Within GGA-PBEsol, CuPtNiGa in P4/nmm is found to have an enthalpy of formation of -0.29 eV atom⁻¹.
BaGa2Zn in Cmcm, orthorhombic was studied in DFT-LDA, where its near-Fermi-level density of states (DOS, window half-width ≈ 0.2 eV) equals 0.361 states/eV per atom.
PbHfO3 in P4mm was studied in rSCAN, where its hole effective mass mh* harmonically averaged over directions equals 0.583 m_0.
Within vdW-DF-C09, MgCd2Zn3Te6 in Cm (-0.75% biaxial strain in the (010) plane) is found to have a calculated band-gap energy of 1.03 eV.
Within TM, CrPbRh2 in I4/mmm, tetragonal (+2% (001) biaxial strain) is found to have a near-Fermi-level density of states (DOS, window half-width ≈ 0.4 eV) of 0.636 states/eV per atom and a max. atomic spin moment ms of 3.084 Bohr magnetons.
Within HSE, A-type Eu2O3 in P-3m1, trigonal is found to have a net spin moment of 2.40 Bohr magnetons per atom.
Bi2O6W in Aea2, orthorhombic (-4.5% (001) biaxial strain) was studied in HSE, where its calculated band-gap energy equals 3.21 eV.
Experiment gives CdSe (P63mc) a density of 5.74 g/cm³ (300 K). Within GGA-PBEsol, CdSe in P3121, trigonal (remark: doubtful) is found to have a density ρ of 6.352 g/cm^3, an average nearest-neighbor distance ⟨dNN⟩ of 2.653 angstrom and a length of lattice vector a of 4.213 angstrom.
Within optB88-vdW, Fe4GeMn2Si in P4/mmm, tetragonal is found to have a net spin moment of 0.75 Bohr magnetons per atom.
Within DD-RSH-CAM, MgGa2O4 in Cmce is found to have a calculated lowest direct band-gap energy E_dir of 5.503 eV.
Ag4Mg2Sr in I4/mmm, tetragonal was studied in vdW-DF3-opt2 (remark: doubtful), where its near-Fermi-level density of states (DOS, window half-width ≈ 0.2 eV) equals 0.337 states/eV per atom.
ordered Cd0.5Hg0.5S in Pna21, orthorhombic (under biaxial strain of +1.5% in the (001) plane, other dimensions fixed) was studied in Stillinger-Weber (force field), where its total energy per atom referenced to zero strain equals 5.267 meV/atom and its avg. in-plane stress (+ = tension) equals 2.198 GPa.